DFT results

| Formula | System | Theory | Remark | In 3d core-level shift (CLS) from the mean In binding energy in the pristine film [eV] |
|---|---|---|---|---|
| amorphous InGaZnO4 of low density (5.53 g/cm³) | In atom (neighbours O at 2.08, 2.12, 2.12, 2.19, 2.24 and 2.60 Å; nearest metal Ga at 3.12 Å), defect-free, quenched sample 3 | LAK ΔSCF on r2SCAN geometries | not checked against measurements; a learned potential made the glass | 0.23 |